Formula & Space group & Functional & Result & measured \\
\hline
CmI$_2$Br & C2/m & r2SCAN+rVV10 shifted to the HSE06 gap & refractive index at long wavelengths 1.99; electronic permittivity 3.94; refractive index at 589 nm 2.05; birefringence at long wavelengths 0.071; birefringence at 589 nm 0.086; Abbe number 21 & - \\
Na$_4$U$_3$S$_8$ & R$\bar{3}$m & r2SCAN+rVV10 shifted to the HSE06 gap & refractive index at long wavelengths 2.31; electronic permittivity 5.34; refractive index at 589 nm 2.76; birefringence at long wavelengths 0.479; birefringence at 589 nm 1.020; onset of direct absorption at 1 per μm 2.40 eV & - \\
Na3Ac2PuSe6 & C2/m & r2SCAN+rVV10 shifted to the HSE06 gap & refractive index at long wavelengths 2.16; electronic permittivity 4.67; refractive index at 589 nm 2.24; birefringence at long wavelengths 0.115; birefringence at 589 nm 0.135; Abbe number 20 & - \\
titanium(III) oxide & Immm & r2SCAN+U shifted to the HSE06 gap & refractive index at long wavelengths 2.20; electronic permittivity 4.85; refractive index at 589 nm 2.33; birefringence at long wavelengths 0.050; birefringence at 589 nm 0.077; onset of direct absorption at 1 per μm 1.96 eV & Ti2O3 (R-3c): electronic permittivity 27.7 (along c, IR reflectance oscillator fit) \\
Ra$_2$PoSe$_2$ & I4/mmm & r2SCAN shifted to the HSE06 gap+SOC & refractive index at long wavelengths 2.58; electronic permittivity 6.64; refractive index at 589 nm 2.92; birefringence at long wavelengths 0.644; birefringence at 589 nm 0.927; onset of direct absorption at 1 per μm 2.13 eV & - \\
thorium diselenide & Pnma & r2SCAN+rVV10 shifted to the HSE06 gap & refractive index at long wavelengths 3.08; electronic permittivity 9.51; refractive index at 589 nm 3.51; birefringence at long wavelengths 0.026; birefringence at 589 nm 0.082; onset of direct absorption at 1 per μm 2.13 eV & - \\
RbK2BiBr6 & R3 & r2SCAN+rVV10 shifted to the HSE06 gap & refractive index at long wavelengths 1.82; electronic permittivity 3.31; refractive index at 589 nm 1.88; birefringence at long wavelengths 0.004; birefringence at 589 nm 0.004; Abbe number 17 & - \\
Na$_4$BeP$_2$ & R$\bar{3}$m & r2SCAN shifted to the HSE06 gap & refractive index at long wavelengths 2.26; electronic permittivity 5.11; refractive index at 589 nm 2.54; birefringence at long wavelengths 0.348; birefringence at 589 nm 0.484; onset of direct absorption at 1 per μm 2.51 eV & - \\
CsRbAu$_2$O$_2$ & Amm2 & r2SCAN+rVV10 shifted to the HSE06 gap & refractive index at long wavelengths 1.97; electronic permittivity 3.89; refractive index at 589 nm 2.11; birefringence at long wavelengths 0.412; birefringence at 589 nm 0.639; onset of direct absorption at 1 per μm 2.52 eV & - \\
SrMgV(PO4)2 & P-1 & r2SCAN+U shifted to the HSE06 gap & refractive index at long wavelengths 1.68; electronic permittivity 2.83; refractive index at 589 nm 1.70; birefringence at long wavelengths 0.018; birefringence at 589 nm 0.019; Abbe number 63 & - \\
KTiI3 & P1 & r2SCAN+U+rVV10 shifted to the HSE06 gap & refractive index at long wavelengths 1.96; electronic permittivity 3.86; refractive index at 589 nm 2.04; birefringence at long wavelengths 0.058; birefringence at 589 nm 0.089; onset of direct absorption at 1 per μm 2.70 eV & - \\
Na$_2$MnF$_5$ & P2$_1$/c & r2SCAN+U shifted to the HSE06 gap & refractive index at long wavelengths 1.44; electronic permittivity 2.06; refractive index at 589 nm 1.45; birefringence at long wavelengths 0.071; birefringence at 589 nm 0.076; Abbe number 56 & - \\